Computed values

According to r2SCAN meta-GGA, ordered NiIn$_{0.5}$Al$_{0.5}$ [P6$_{3}$/mmc] has a calculated band gap of 0.00 eV.
At the HSE06 hybrid DFT level, apatite-type Sr$_{5}$(AsO$_{4}$)$_{3}$F shows a calculated band gap of 6.10 eV.
According to r2SCAN meta-GGA, Sr3GeO5 [I4/mcm] has a calculated band gap of 3.43 eV.
According to HSE06 hybrid DFT, CoGaRhO4 [P4122] has a calculated band gap of 3.51 eV.
According to HSE06 hybrid DFT, La4FeO8 [Cmmm] has a calculated band gap of 3.35 eV.
At the HSE06 hybrid DFT level, K$_{2}$CdPu$_{3}$O$_{12}$ [P2/c] shows a calculated band gap of 2.66 eV.
At the r²SCAN+rVV10 level, hexagonal LiAl$_{2}$(OH)$_{6}$Br shows a calculated band gap of 5.09 eV.
At the HSE06 hybrid DFT level, ZnTe$_{5}$ [Cmmm] shows a calculated band gap of 0.00 eV.
According to HSE06 hybrid DFT, Cd$_{2}$PdO$_{4}$ [Pbam] has a calculated band gap of 2.01 eV.
At the r²SCAN+rVV10 level, PaOSI [R3m] shows a calculated band gap of 0.98 eV.
At the r2SCAN meta-GGA level, NaCuPdF$_{6}$ [P4$_{2}$nm] shows a calculated band gap of 0.00 eV.
At the r2SCAN meta-GGA level, filled beta-Mn-type Mo$_{3}$Pt$_{2}$N shows a calculated band gap of 0.00 eV.
According to r²SCAN+U, Na$_{2}$LiNpO$_{4}$ [P2/m] has a calculated band gap of 1.94 eV.
According to HSE06 hybrid DFT, Ba$_{4}$LaTiNb$_{3}$O$_{15}$ [P3m1] has a calculated band gap of 4.17 eV.
According to HSE06 hybrid DFT, Cs2Np3O8(SeO3)2 [P-1] has a calculated band gap of 3.41 eV.
According to r2SCAN meta-GGA, La5Pt2Ge5 [C2/m] has a calculated band gap of 0.00 eV.
At the HSE06 hybrid DFT level, NiPtNbO$_{6}$ [P4$_{2}$nm] shows a calculated band gap of 0.00 eV.
According to HSE06 hybrid DFT, C$_{14}$H$_{8}$N$_{4}$S$_{2}$ [P2$_{1}$/c] has a calculated band gap of 2.30 eV.
At the HSE06 hybrid DFT level, La2GaSbO7 [Imma] shows a calculated band gap of 3.94 eV.
According to HSE06 hybrid DFT, NaCoNp$_{2}$O$_{8}$ [Cmmm] has a calculated band gap of 2.31 eV.
According to HSE06 hybrid DFT, Mo2N [P63/mmc] has a calculated band gap of 0.00 eV. Measurements on Mo2N (phase not stated) find a band gap of 0 eV (a metal, no gap).
At the r2SCAN meta-GGA level, K$_{3}$InV$_{2}$O$_{8}$ [P$\bar{3}$m1] shows a calculated band gap of 3.89 eV.
At the HSE06 hybrid DFT level, Cs$_{2}$USBr$_{5}$ [I4mm] shows a calculated band gap of 2.80 eV.
According to r2SCAN meta-GGA, Fr$_{2}$KAuF$_{6}$ [Fm$\bar{3}$m] has a calculated band gap of 1.64 eV.